First-principles data

Q: What does r2SCAN+rVV10 give for wurtzite-type AlN with lithium substituted on 8.33% and vanadium on 8.33% of the cation sites (zero stress, one Al40Li4V4N48 special quasirandom structure (SQS)) (remark: only r2SCAN+rVV10 found the lowest electronic state)?
A: The mean net Bader charge of Al is 2.50 e, the mean net Bader charge of Li is 0.87 e, the mean net Bader charge of V is 1.99 e and the mean net Bader charge of N is -2.32 e.

Q: What does r2SCAN+rVV10 give for rock salt AlN with Sc on 29.2% of the cation sites (stress-free, one quasi-random Al34Sc14N48 cell)?
A: The mean net Bader charge of Al is 2.53 e, the mean net Bader charge of Sc is 1.89 e and the mean net Bader charge of N is -2.34 e.